Simulation summary

Br6Ga2Sr [R3] was studied in vdW-DF-cx, where its ΔHf equals -1.20 eV atom⁻¹.